an α-In2Se3-type monolayer of In2SeTe2 (Te-In-Se-In-Te from the bottom), in a form with sixfold metals and the middle anion centred (AbCaB), on its own relaxed lattice
functional: LDA
remark: not checked against measurements; the gap closes away from the polar form, so it's sensitive to the k-mesh
total energy referenced to the polar state: 158.96 meV per 5-atom cell

monolayer In2SSe2 in the α-In2Se3 structure with atomic sequence S–In–Se–In–Se from bottom to top, the polar form is the one with its fourfold metal below, lowest form kept from a search in a 3×1 cell, on the polar form's lattice, space group P1
functional: r2SCAN+rVV10
remark: not checked against measurements; only roughly relaxed, and may have returned to the polar or another known form
total energy referenced to the polar state: -29.00 meV per 5-atom cell
magnitude of the potential step across it: 0.10 V
geometric thickness (between the outermost planes of atomic centers): 6.31 Å

α-In2Se3-type In2Se2Te monolayer ordered Se-In-Te-In-Se upward, in a form that is polar, but stacked as AbBaC, on the polar form's lattice
functional: LDA
remark: not checked against measurements; rough, as the gap is nearly or fully closed; the gap closes away from the polar form, so it's sensitive to the k-mesh
total energy referenced to the polar state: 7.62 meV per 5-atom cell

an α-In2Se3-type monolayer of Al2SeTe2 (Te-Al-Se-Al-Te from the bottom), in a form that is polar, but stacked as AbBaC, on its own relaxed lattice
functional: PBEsol
remark: not checked against measurements; the gap closes away from the polar form, so it's sensitive to the k-mesh
total energy referenced to the polar state: 18.13 meV per 5-atom cell

α-In2Se3-type Al2SSe2 monolayer ordered Se-Al-S-Al-Se upward, in a form that is polar, but stacked as AbBaC, on its own relaxed lattice
functional: PBEsol
remark: not checked against measurements
total energy referenced to the polar state: 9.52 meV per 5-atom cell

1L GaInTe3 (α-In2Se3 prototype, bottom→top Te-Ga-Te-In-Te), vs. polar structure (tetrahedral metal below), AbCaB phase with octahedral metals and centred middle anion, lattice fixed to that of the polar structure
functional: r2SCAN
remark: not checked against measurements; the gap closes away from the polar form, so it's sensitive to the k-mesh
total energy referenced to the polar state: 589.33 meV per 5-atom cell

an α-In2Se3-type monolayer of AlGaSe3 (Se-Al-Se-Ga-Se from the bottom), the polar form is the one with its fourfold metal below, in the reversed form with its fourfold metal above, on the polar form's lattice
functional: PBEsol
remark: not checked against measurements
total energy referenced to the polar state: -390.00 meV per 5-atom cell
step in the planar-averaged electrostatic potential, upper vacuum minus lower: 1.613 V

monolayer Ga2SSe2 in the α-In2Se3 structure with atomic sequence S–Ga–Se–Ga–Se from bottom to top, centred-middle-anion AbCaB stacking, both metals sixfold, relaxed cell, referenced to the polar form with its fourfold metal below
functional: PBEsol
remark: not checked against measurements
total energy referenced to the polar state: 242.92 meV per 5-atom cell

single layer of In2S3 adopting an α-In2Se3-type lattice, at -2% biaxial strain, in a form with sixfold metals and the middle anion off-centre, on the polar form's lattice
functional: r2SCAN+rVV10
remark: not checked against measurements
total energy referenced to the polar state: -84.82 meV per 5-atom cell

monolayer AlGaSeTe2 in the α-In2Se3 structure (bottom to top: Te-Al-Se-Ga-Te), the polar form is the one with its fourfold metal below, in a form with sixfold metals and the middle anion off-centre, on its own relaxed lattice
functional: LDA
remark: not checked against measurements; the gap closes away from the polar form, so it's sensitive to the k-mesh; the polar form is unstable
total energy referenced to the polar state: -15.13 meV per 5-atom cell

monolayer AlInSe2Te in the α-In2Se3 structure (bottom to top: Se-Al-Te-In-Se), vs. polar structure (tetrahedral metal below), AbCaB phase with octahedral metals and centred middle anion, lattice fixed to that of the polar structure
functional: LDA
remark: not checked against measurements; rough, as the gap is nearly or fully closed; the gap closes away from the polar form, so it's sensitive to the k-mesh; the polar form is unstable
total energy referenced to the polar state: -107.31 meV per 5-atom cell

an α-In2Se3-type monolayer of Ga2Se2Te (Se-Ga-Te-Ga-Se from the bottom), in a form with both metals fourfold, on its own relaxed lattice
functional: LDA
remark: not checked against measurements; rough, as the gap is nearly or fully closed; the gap closes away from the polar form, so it's sensitive to the k-mesh; the polar form is unstable
total energy referenced to the polar state: -52.29 meV per 5-atom cell